r2SCAN+rVV10 predicts that orthorhombic Al3In2NAs4 (Imm2) has a mixing enthalpy with respect to Imm2 In5NAs4 and Imm2 Al5NAs4 of 57.01 meV per atom.